{"formula": "niobium iron antimonide half-Heusler", "xc": "r2SCAN", "atomic volume [Å³ per atom]": 17.4}